Computed values

Compound	Space group	Case	Method	Remark	Result
lone Sn ad-atom on Pt(111)	-	unreacted with the surface	GGA-PBEsol	the same calculation in r2SCAN+rVV10 missed its lab check; the program warned about an electronic state	E$_{b}$ = E$_{slab}$ + E$_{atom}$ − E$_{slab}$+atom 5.41 eV
Al$_{7}$BN$_{8}$	Cm, monoclinic	W$_\text{B}$ defect, chemically ordered alloy	DD-RSH-CAM	spin-orbit coupling matters here, and is left out; less sure for a partly filled d or f shell	(2+/3+) triple donor level above the valence band 1.87 eV; (2+/3+) triple donor level below the conduction band 4.03 eV; (+/2+) double donor level above the valence band 2.36 eV; (+/2+) double donor level below the conduction band 3.53 eV; (0/+) donor level above the valence band 4.17 eV; (0/+) donor level below the conduction band 1.73 eV
cubic gallium arsenide	-	(V$_\text{As}$ + Ga$_\text{As}$) complex, charge +1, atom: Ga with 3 Ga at 2.42 to 2.48 Å, part of the defect	HSE06 ΔSCF on r2SCAN geometries	such values missed their lab check, which had only other elements; one k-point can split like atoms by about 0.3 eV	Ga 2p core-level binding energy shift from the defect-free crystal -0.34 eV
the gas-phase oxidative addition Rh(acac)(cod) + CH3OH → RhH(CH3O)(acac)(cod)	-	acac: acetylacetonate, cod: 1,5-cyclooctadiene	ωB97M-V//ωB97X-D3(BJ)	this method missed its lab check on activation energies	ΔH‡(298 K) relative to separated reactants on the singlet surface 160.6 kJ/mol
amorphous In-Ga-Zn oxide (In:Ga:Zn = 3:2:1)	-	In atom (bonded to 6 O; 3.15 Å from the defect) at interstitial H (charge +1; as a hydroxyl; nearest metals Ga at 2.4 Å, In at 2.6 Å, Ga at 2.7 Å, Ga at 2.7 Å and In at 3.2 Å)	r²SCAN	not checked against measurements; a learned potential made the glass; without the cell's charged background, about 0.2 eV higher per unit of positive charge; with the core hole its sign may differ	In 1s binding energy shift in the initial-state approximation, relative to the In mean in the pristine film 0.05 eV; In 1s BE shift (initial state only, same atom, defective minus pristine) 0.08 eV
hexagonal boron nitride	-	(O$_\text{N}$ + Be$_\text{B}$) complex, at the measured lattice, charge 0, atom: Be with 2 N at 1.53 Å and 1 O at 1.58 Å, part of the defect	HSE06 ΔSCF on r2SCAN geometries	such values missed their lab check, which had only other elements	Be 1s BE shift referenced to the beryllium-on-boron defect with charge -1 2.52 eV
monoclinic gallium oxide	-	(Zn$_\text{Ga}$ + Al$_\text{Ga}$) complex, charge 0, spin 1/2, on the Ga site with 4 O at a mean 1.84 Å and the Ga site with 6 O at a mean 2.00 Å, about C1 symmetry, nucleus: Zn with 4 O at 1.89 to 2.03 Å, part of the defect, 2.03 Å from the atom with the most spin	HSE	the isotropic part lacks core polarization	⁶⁷Zn Fermi contact parameter a -10.4 MHz; ⁶⁷Zn anisotropic hyperfine constant b (A∥ = a + 2b) -1.22 MHz
a-Al$_{2}$O$_{3}$ on a-InGaZnO$_{4}$	-	Zn atom (bonded to 4 O at 1.97 to 2.03 Å; 1.9 Å from the defect's centre; 4.1 Å into the amorphous InGaZnO4 from the interface) at an O vacancy (charge +2; 3.9 Å into the amorphous InGaZnO4 from the interface) in a stack	HSE06 ΔSCF	atoms' shifts narrowly missed their lab check; one small model of the interface; includes a wider rearrangement of the stack; an unsure alignment	Zn 2p core-level shift (CLS) referenced to the same atom in the defect-free cell 0.15 eV
Cl_O in amorphous In-Ga-Zn-O (In:Ga:Zn = 1:1:4)	-	-	HSE06 (relaxed in HSE06)	a learned potential made the glass; not checked against measurements; the sites that gave a value needn't be typical	standard deviation over sites of the Fermi level, counted upwards from the conduction band minimum, at which the ion takes two electrons and parts into a neutral O vacancy and a distant ion (charge +1) 0.19 eV
aqueous [Cu(C2H3O2)3]²⁻	-	distorted T-shaped, singlet, ligand bound by 3 carboxyl O; ligand, in any protonation state: acetate	B3LYP-D4/C-PCM with no outer waters	-	zero-point energy 391.6 kJ/mol; CN_Cu 3
AlH$_{2}$F(ads) → AlH$_{2}$(ads) + F(ads) on Al-terminated D023-ZrAl$_{3}$(110)	-	-	harmonic transition-state theory on rev-vdW-DF2	this method missed its lab check on barriers	log10 k$_{f}$(200 °C) in s⁻¹ 7.7; log10 k$_{f}$(300 °C) in s⁻¹ 8.6; log10 k$_{f}$(400 °C) in s⁻¹ 9.3; log10 of the site-normalized backward rate constant in s⁻¹ at unit coverages, 300 °C 10.2; reactive sticking coefficient at 300 °C (log10) 0.0
amorphous GaZnO_x (Ga/Zn = 1/2)	-	Ga atom (with a share of the trapped electrons; neighbours O at 1.89, 1.93 and 1.94 Å; nearest metal Zn at 2.47 Å; 1.49 Å from the defect) at an O vacancy (charge 0; the missing O was bonded to 1 Ga and 2 Zn; nearest metals Ga at 1.5 Å, Zn at 1.5 Å, Zn at 2.1 Å, Ga at 3.2 Å and Zn at 3.4 Å)	HSE06 on r2SCAN geometries	such values missed their lab check; a learned potential made the glass; the sign means little, as η is near 1	C_Q (e²qQ/h) of ⁷¹Ga 18.1 MHz; asymmetry parameter of the nuclear quadrupole interaction 0.93
elementary step WCl$_{5}$* → WCl$_{4}$* + Cl* on the Si termination of tetragonal WSi$_{2}$(112) at 5.6 nm⁻² I precoverage	-	slab cell with a surface area of 1.24 nm²	harmonic transition-state theory on rev-vdW-DF2	this method missed its lab check on clean surfaces' barriers; the surface itself rearranges; the layer rearranges into a higher form than its reference, and a lower one may exist; the layer has a lower arrangement that the search missed; may include a further rebuilding of the surface; may be too fast, as any rise to the separated fragments isn't counted	log10 k$_{f}$(200 °C) in s⁻¹ 9.8; log10 k$_{f}$(300 °C) in s⁻¹ 10.3; log10 k$_{f}$(400 °C) in s⁻¹ 10.6
amorphous InGaO_x (In/Ga = 1/2)	-	In atom (neighbours O at 2.03, 2.14, 2.16, 2.16, 2.20 and 2.34 Å; nearest metal Ga at 2.99 Å; 3.33 Å from the defect) at interstitial H (charge +1; as a hydroxyl; nearest metals Ga at 2.6 Å, Ga at 2.6 Å, Ga at 2.7 Å, Ga at 3.1 Å and In at 3.3 Å)	LAK on r2SCAN geometries	such values missed their lab check, which had only other elements; a learned potential made the glass; includes a lasting rearrangement of the glass	QCC C_Q for In-115 208 MHz; asymmetry parameter of the nuclear quadrupole interaction 0.79
ferroelectric LiTaO3	R3c	interstitial Au	r²SCAN	the spin is unsure; a lower state may be missing	unpaired-spin count for q = 0 1
elementary step CH$_{3}$CCHC(CH$_{3}$)O* → CH$_{3}$C(O)CHCCH$_{2}$* + H* on the Al/Cu-terminated η2-CuAl(001) surface, with cell axes ordered b < c < a	-	-	harmonic transition-state theory on r2SCAN+rVV10//rev-vdW-DF2	the same calculation in rev-vdW-DF2 missed its lab check on barriers	log10 k$_{f}$(200 °C) in s⁻¹ 6.2; log10 k$_{f}$(300 °C) in s⁻¹ 7.4; log10 k$_{f}$(400 °C) in s⁻¹ 8.2; log10 of the site-normalized backward rate constant in s⁻¹ at unit coverages, 300 °C 7.4
clean Ta(110)	-	ordered monolayer of the thiol C18H38S (R-SH → RS* + ½ H2, R = octadecyl), molecular coverage 3.72 nm⁻², 2 per periodic cell	optB88-vdW on rev-vdW-DF2 geometries	not checked against measurements; noisy by about 0.05 eV	work function of the surface without the monolayer 4.99 eV
Mg-substituted AlP (F-43m, 3.12% Mg occupancy on the Al site, 7.6×10²⁰ cm⁻³)	-	regularly spaced neutral dopants, constrained to the pristine r2SCAN cell, no SO coupling	r²SCAN	the same calculation in HSE06 missed its lab check	calculated host band gap change from the same number of free holes alone (jellium countercharge, no dopant atoms) 0.027 eV; hole optical mass in the jellium-doped pure host at equal carrier density 0.645 m_e; ħω_p (unscreened, undoped host with jellium background, equal hole density) 1.27 eV
IGZO	P2/m, monoclinic	(N$_\text{O}$ + Li$_\text{Zn}$) complex, cation-ordered structure, O site coordinated by 2 Ga + 2 Zn (mean distance 2.03 Å), total magnetic moment 1 μB for q = -1 and 0 μB for q = -2	DD-r2SCAN	the pair isn't bound at some charges	(2−/−) double acceptor level above the valence band 3.64 eV; (2−/−) double acceptor level below the conduction band 0.44 eV
reaction Ru(C2H5)Cp(CO)2* → Ru(C2H5)Cp(CO)* + CO* on Ru(10-15) precovered with 8.9 NH per nm²	-	slab cell with a surface area of 1.69 nm²	harmonic transition-state theory on r2SCAN+rVV10//rev-vdW-DF2	the same calculation in rev-vdW-DF2 missed its lab check on clean surfaces' barriers; may be too fast, as any rise to the separated fragments isn't counted	log10 k$_{f}$(200 °C) in s⁻¹ 7.7; log10 k$_{f}$(300 °C) in s⁻¹ 8.8; log10 k$_{f}$(400 °C) in s⁻¹ 9.5; log10 of the probability of reaction per impinging gas molecule at 300 °C, provided the layer does not block it 0.0
a-Al$_{2}$O$_{3}$ on a-InGa$_{3}$Zn$_{2}$O$_{8}$	-	O atom (bonded to 1 H at 1.00 Å, 1 Ga at 1.84 Å and 1 Zn at 2.02 Å; bonded to the added H; 0.7 Å into the amorphous InGa3Zn2O8 from the interface) at N on O's site with added H (charge +4; spin moment 2 μB; 0.4 Å into the amorphous InGa3Zn2O8 from the interface) in a stack	PBEsol ΔSCF on HSE06 geometries	atoms' shifts narrowly missed their lab check; one small model of the interface; includes a wider rearrangement of the stack; an unsure alignment	O 1s initial-state shift with respect to the average binding energy in the interior of the amorphous InGa$_{3}$Zn$_{2}$O$_{8}$ without the defect 0.82 eV; final-state contribution to the O 1s core-level shift relative to the mean line inside defect-free amorphous InGa$_{3}$Zn$_{2}$O$_{8}$ 0.79 eV
cassiterite (tin dioxide)	-	V$_\text{Sn}$ defect, net magnetization 0 μB (q = 0), 1 μB (q = -1), metastable geometry for q = 0	HSE	the same atoms are lower as another defect; from an extrapolated curve; such values missed their lab check	relaxation energy in charge state 0, from the equilibrium geometry of charge state -1 1.74 eV; relaxation energy in charge state -1, from the equilibrium geometry of charge state 0 3.75 eV
amorphous InGaO_x (In/Ga = 1/1)	-	O atom (bonded to 3 In at 2.07 to 2.09 Å), sample 8, generated by quenching, no defect introduced	r2SCAN with semicore states	such values missed their lab check; a learned potential made the glass	nuclear quadrupole coupling constant C_Q of ¹⁷O 5.25 MHz
hydroxylated monoclinic ZrO2(001), with 7.5 bridging OH per nm²	-	reaction O-H* + Ta(NMe2)5 → O-Ta(NMe2)4* + HNMe2 (first ligand exchange), 1.07 nm² cell	r2SCAN+rVV10	this method missed its lab check on barriers; crowded by its periodic images	energy barrier measured from the adsorbed state 0.16 eV; apparent barrier referenced to separated reactants -1.02 eV; ΔE‡_rev (adsorbed products) 0.66 eV
amorphous AlOF	-	ligand transfer F* + Zn(C2H5)2 → C2H5* + ZnF(C2H5), which hands C2H5 to a top Al atom (originally bonded to 4 F and 2 O), 1.39 nm² slab cell	rev-vdW-DF2//r2SCAN+rVV10	not checked against measurements; one site of one small amorphous model; the ligand ends on another atom; the starting site has a lower form	ΔE$_{r}$ from isolated reactants to desorbed products 1.10 eV; desorption energy of the product molecule 0.81 eV
amorphous In-Ga-Zn oxide (In:Ga:Zn = 3:1:1)	-	O atom (bonded to 2 In, 1 Ga and 1 Zn at 1.90 to 2.33 Å), defect-free, quenched sample 8	r2SCAN with semicore states	such values missed their lab check; a learned potential made the glass	nuclear quadrupole coupling constant C_Q of ¹⁷O 2.92 MHz
gaseous V(SMe)4⁻	-	triplet, anion of: tetrakis(methanethiolato)vanadium	r2SCAN-D4//ωB97X-D3(BJ)	the singlet is spin-contaminated, so the true gap is probably about twice this	triplet-to-singlet electronic energy change 0.43 eV
amorphous InZnO_x (In/Zn = 1/2)	-	O atom (neighbours Zn at 1.93 Å (which has 3 O), Zn at 2.01 Å (4 O), In at 2.18 Å (6 O), In at 2.20 Å (5 O); 2.59 Å from the defect) at an O vacancy (charge +2; the missing O was bonded to 3 In and 1 Zn; nearest metals In at 2.2 Å, Zn at 2.2 Å, In at 2.5 Å, In at 2.5 Å and Zn at 3.2 Å), convolved with a 1 eV broadening function, energies calibrated on the observed peak of ZnO	LAK with a full core hole on r2SCAN geometries	such values missed their lab check; a learned potential made the glass; includes a lasting rearrangement of the glass	E$_{onset}$ (O K-edge, σ = 0.25 Mb) 531.59 eV; O K-edge XAS centroid (528–548 eV) 538.34 eV; O K-edge XANES peak energy (peak 1 of 2) 533.9 eV; energy position of oxygen K-edge XANES peak 2 of 2 537.2 eV
the aqueous cleavage of the Si-N bond of Si(NH2)2(OH)-NHSiH3 (a cluster model of silicon nitride) by acid hydrolysis with H3O⁺	-	4 further explicit waters, etchant at 1 mol/L, associative path	r2SCAN-D4/SMD//B3LYP-D4	this method missed its lab check; probably overstates the barrier, as another protonated group would leave first; ωB97M-V's Si-N barriers are far below those from measured etch rates	largest free energy barrier at 25 °C measured from the reactants or any preceding minimum 53.6 kJ/mol; log10 of the Eyring rate constant per bond (s⁻¹) at 25 °C and 1 M etchant 3.4
amorphous InZnO_x (In/Zn = 1/3)	-	Zn atom (bonded to 4 O; 3.10 Å from the defect) at two interstitial H from a split H2 (charge 0; as one H on metal and a hydroxyl; the metals nearest to either H are Zn at 1.6 Å, Zn at 1.7 Å, Zn at 2.5 Å, Zn at 2.5 Å and In at 2.7 Å)	r²SCAN	such values missed their lab check; a learned potential made the glass; includes a lasting rearrangement of the glass	C_Q (e²qQ/h) of ⁶⁷Zn 16.0 MHz; asymmetry parameter of the nuclear quadrupole interaction 0.24
solid Fe(hfac)2(thf)2	-	molecular crystal, space group Pna21, 8 formula units per primitive cell	rev-vdW-DF2	-	calculated density 1.795 g/cm³; shortest lattice parameter 12.581 Å; intermediate lattice parameter 17.721 Å; largest unit cell dimension 20.391 Å
Si(100)(2×1) with two F atoms per dimer (one on each Si)	-	etch step (*O)(*Si)(*SiF)SiF + F2(g) → (*O)(*SiF)SiF2 + *SiF (F2 breaking the Si-Si back bond; O inserted in one of its back bonds), A$_{cell}$ = 1.18 nm²	r2SCAN+rVV10	its k-points omit Γ, so the gap may be too wide	calculated electronic gap of the starting thin slab model, counting surface states 1.66 eV; calculated E$_{g}$ (thin slab with surface states, after the step, any gaseous product desorbed) 1.61 eV